First-principles data

When a (10-1)-oriented surface of monoclinic Ba2ZnSbP (P2_1/m) (Sb-terminated, with Ba beneath, from the bulk band edges) is calculated with HSE06, the electron affinity is 2.4 eV.

When a B dopant on a Si site in orthorhombic Ca3SiO (Imma) is calculated with r2SCAN with HSE06 band edges, the transition level above valence band (0/-1) is 0.14 eV and the transition level below conduction band (0/-1) is 0.44 eV.